Computed values

Task: estimate the r²SCAN result for TiNiSi-type NiMnSi.
Answer: mean imaginary relative permittivity ε″ due to interband transitions in the 800–2500 nm range 31.6, ⟨σ_abs⟩/V over the 700–1350 nm band for a small sphere in H₂O 4.2 μm² per μm³ and ⟨σ_abs⟩/V over the 400–700 nm band for a small sphere in H₂O 15.1 μm² per μm³

Task: estimate the r²SCAN result for GaCoMn [I4mm].
Answer: mean imaginary relative permittivity ε″ due to interband transitions in the 800–2500 nm range 9.4, ⟨σ_abs⟩/V over the 700–1350 nm band for a small sphere in H₂O 9.3 μm² per μm³ and ⟨σ_abs⟩/V over the 400–700 nm band for a small sphere in H₂O 12.1 μm² per μm³

Q: What does r²SCAN give for Sc2Te [Pnma]?
A: The mean imaginary relative permittivity ε″ due to interband transitions in the 800–2500 nm range is 26.6, the ⟨σ_abs⟩/V over the 700–1350 nm band for a small sphere in H₂O is 7.8 μm² per μm³ and the ⟨σ_abs⟩/V over the 400–700 nm band for a small sphere in H₂O is 18.9 μm² per μm³.

Task: estimate the r²SCAN result for In12Au7Ba2 [P-6].
Answer: mean imaginary relative permittivity ε″ due to interband transitions in the 800–2500 nm range 70.7, ⟨σ_abs⟩/V over the 700–1350 nm band for a small sphere in H₂O 2.76 μm² per μm³ and ⟨σ_abs⟩/V over the 400–700 nm band for a small sphere in H₂O 13.8 μm² per μm³

Q: What does r²SCAN give for Ni4SiB [P2_1/m]?
A: The mean imaginary relative permittivity ε″ due to interband transitions in the 800–2500 nm range is 35.5, the ⟨σ_abs⟩/V over the 700–1350 nm band for a small sphere in H₂O is 4.7 μm² per μm³ and the ⟨σ_abs⟩/V over the 400–700 nm band for a small sphere in H₂O is 15.1 μm² per μm³.

Task: estimate the r²SCAN result for ZnNd3O [Cmcm].
Answer: mean imaginary relative permittivity ε″ due to interband transitions in the 800–2500 nm range 34.4, ⟨σ_abs⟩/V over the 700–1350 nm band for a small sphere in H₂O 5.6 μm² per μm³ and ⟨σ_abs⟩/V over the 400–700 nm band for a small sphere in H₂O 24.6 μm² per μm³

Task: estimate the r²SCAN result for MnHoGe [Pnma].
Answer: mean imaginary relative permittivity ε″ due to interband transitions in the 800–2500 nm range 24.0, ⟨σ_abs⟩/V over the 700–1350 nm band for a small sphere in H₂O 5.3 μm² per μm³ and ⟨σ_abs⟩/V over the 400–700 nm band for a small sphere in H₂O 15.1 μm² per μm³

Q: What does r²SCAN give for A15 AuZr3?
A: The mean imaginary relative permittivity ε″ due to interband transitions in the 800–2500 nm range is 49.8, the ⟨σ_abs⟩/V over the 700–1350 nm band for a small sphere in H₂O is 3.1 μm² per μm³ and the ⟨σ_abs⟩/V over the 400–700 nm band for a small sphere in H₂O is 15.4 μm² per μm³.

Task: estimate the r²SCAN result for Hf2CS MAX phase.
Answer: mean imaginary relative permittivity ε″ due to interband transitions in the 800–2500 nm range 33.4, ⟨σ_abs⟩/V over the 700–1350 nm band for a small sphere in H₂O 5.3 μm² per μm³ and ⟨σ_abs⟩/V over the 400–700 nm band for a small sphere in H₂O 21.7 μm² per μm³

Q: What does r²SCAN give for Bi2Sc4O [I4/mmm]?
A: The mean imaginary relative permittivity ε″ due to interband transitions in the 800–2500 nm range is 24.6, the ⟨σ_abs⟩/V over the 700–1350 nm band for a small sphere in H₂O is 9.3 μm² per μm³ and the ⟨σ_abs⟩/V over the 400–700 nm band for a small sphere in H₂O is 13.1 μm² per μm³.

Q: What does r2SCAN+rVV10 give for Co2YB2 [I4/mmm]?
A: The mean imaginary relative permittivity ε″ due to interband transitions in the 800–2500 nm range is 22.6, the ⟨σ_abs⟩/V over the 700–1350 nm band for a small sphere in H₂O is 6.5 μm² per μm³ and the ⟨σ_abs⟩/V over the 400–700 nm band for a small sphere in H₂O is 19.7 μm² per μm³.

Task: estimate the r²SCAN result for VMnS3 [P-1] (wavelength: 633, thickness: 10).
Answer: mean imaginary relative permittivity ε″ due to interband transitions in the 800–2500 nm range 9.8

Q: What does r²SCAN give for GaNi2Y4Ge4 [C2/m]?
A: The mean imaginary relative permittivity ε″ due to interband transitions in the 800–2500 nm range is 28.7, the ⟨σ_abs⟩/V over the 700–1350 nm band for a small sphere in H₂O is 4.94 μm² per μm³ and the ⟨σ_abs⟩/V over the 400–700 nm band for a small sphere in H₂O is 14.2 μm² per μm³.

Task: estimate the r²SCAN result for HfZr4C4 [I4/m].
Answer: mean imaginary relative permittivity ε″ due to interband transitions in the 800–2500 nm range 19.3, ⟨σ_abs⟩/V over the 700–1350 nm band for a small sphere in H₂O 6.0 μm² per μm³ and ⟨σ_abs⟩/V over the 400–700 nm band for a small sphere in H₂O 16.0 μm² per μm³

Q: What does r2SCAN+rVV10 give for NiSc2 [Fd-3m]?
A: The mean imaginary relative permittivity ε″ due to interband transitions in the 800–2500 nm range is 36.2, the ⟨σ_abs⟩/V over the 700–1350 nm band for a small sphere in H₂O is 5.4 μm² per μm³ and the ⟨σ_abs⟩/V over the 400–700 nm band for a small sphere in H₂O is 13.9 μm² per μm³.

Q: What does r2SCAN+rVV10 give for BiPt2Ho5 [I4/mcm]?
A: The mean imaginary relative permittivity ε″ due to interband transitions in the 800–2500 nm range is 35.4, the ⟨σ_abs⟩/V over the 700–1350 nm band for a small sphere in H₂O is 6.02 μm² per μm³ and the ⟨σ_abs⟩/V over the 400–700 nm band for a small sphere in H₂O is 19.6 μm² per μm³.